At the DFT (r2SCAN) level, Hf3SnO8 in #121 (+1.2% isotropic strain within the (001) plane) (remark: doubtful: the result may have an error that comes from the set-up or the analysis) shows a maximum first-shell Hf–neighbour separation r_max of 2.269 angstrom.

At the DFT (r2SCAN) level, SrHfO3 (strontium hafnate) in #63 (+1.5% isotropic strain within the (010) plane) shows a maximum first-shell Hf–neighbour separation r_max of 2.107 angstrom and a relative change in the (010) interplanar spacing of -1.040 %.

At the DFT (r2SCAN) level, polar orthorhombic hafnia in #29 (external pressure of 10 GPa) shows a maximum first-shell Hf–neighbour separation r_max of 2.184 angstrom and a ΔV/V0 of -3.909 %.

At the DFT (r2SCAN) level, Hf2AlSi2 in Immm shows a maximum first-shell Hf–neighbour separation r_max of 3.441 angstrom.